compound & symmetry & case & theory & result \\
\hline
Ti3Se4 & C2/m & at 2 GPa & TM & average DOS within approximately ±0.2 eV of the Fermi level 0.714 states/eV per atom; spin polarisation near the Fermi level 13.07 % \\
LaPt2Ni & P4/mmm & - & r²SCAN+SOC & average DOS within approximately ±0.2 eV of the Fermi level 0.768 states/eV per atom \\
Re$_3$S$_3$Se$_2$Te & No. 156 & - & rev-vdW-DF2 & average DOS within approximately ±0.2 eV of the Fermi level 0.841 states/eV per atom; spin polarisation near the Fermi level 8.89 %; maximum spin magnetic moment on a single atom 0.473 Bohr magnetons \\
PtO & No. 225 & - & DFT-LDA & average DOS within approximately ±0.2 eV of the Fermi level 0.589 states/eV per atom; average Fermi velocity 7.736 10⁵ m/s \\
ScInGa$_2$N$_4$ & No. 123 & - & AM05 & average DOS within approximately ±0.2 eV of the Fermi level 0.089 states/eV per atom \\
Mg4CuZnGa2 & R-3m & - & GGA-PBEsol & average DOS within approximately ±0.2 eV of the Fermi level 0.333 states/eV per atom \\
HfZrTiN$_2$ & No. 8 & - & r²SCAN & average DOS within approximately ±0.2 eV of the Fermi level 0.389 states/eV per atom \\
Sc$_3$GeN & No. 221 & under an applied pressure of 12 GPa & WC & average DOS within approximately ±0.2 eV of the Fermi level 0.524 states/eV per atom \\
Hf4ZnGaN2 & P-6m2 & +3% uniaxial strain along [11-20] & DFT-LDA & average DOS within approximately ±0.2 eV of the Fermi level 0.307 states/eV per atom \\
Au3BiSe4 & C2/m & - & r²SCAN & average DOS within approximately ±0.2 eV of the Fermi level 0.243 states/eV per atom \\
RhCuAl3 & I4mm & - & HSE & average DOS within approximately ±0.2 eV of the Fermi level 0.268 states/eV per atom \\
MoCu & No. 51 & - & r²SCAN & average DOS within approximately ±0.2 eV of the Fermi level 0.677 states/eV per atom; average Fermi velocity 4.313 10⁵ m/s \\